DFT results

[HSE06] TiNbMnRu(110) surface (space group P4mm), d_slab = 19.3 Å: theoretical band gap = 0.0 eV
[HSEsol] Ag2AlF5, slab cut parallel to the (010) plane, thickness t ≈ 14 Å (ordered-cell indices): theoretical band gap = 2.7 eV
[r2SCAN] SrIrZnSn (space group R3m): theoretical band gap = 0.0 eV
[HSE06] Sr2Ag2In, slab cut parallel to the (101) plane, thickness t ≈ 9 Å (ordered-cell indices): theoretical band gap = 0.0 eV
[HSE06] TbIr2Ge2 (space group P4/nmm): theoretical band gap = 0.0 eV
[WC] Pt5Cu (space group Cmmm): theoretical band gap = 0.0 eV
[PBEsol+DMFT] MnFeNi2(11-20) surface (space group R3m), d_slab = 3.7 Å: theoretical band gap = 0.0 eV
[PBEsol] Mo2N3 (space group Cm), (010) surface, 17.1 Å film: theoretical band gap = 0.0 eV